Computed values

Q: What does r2SCAN+rVV10 give for Al₃Co₂Nb₃ (space group P-62m, No. 189)?
A: The atomic volume is 15.3 A^3/atom.

Q: What does r2SCAN give for ZnSb₂ (space group P-3m1, No. 164)?
A: The density ρ is 6.933 g/cc, the average distance from each atom to its closest neighbor is 2.851 Å, the lattice parameter a is 4.106 Å, the c-axis lattice parameter is 5.067 Å and the mean Zn-site bond distance (CN = 6) is 2.851 Å.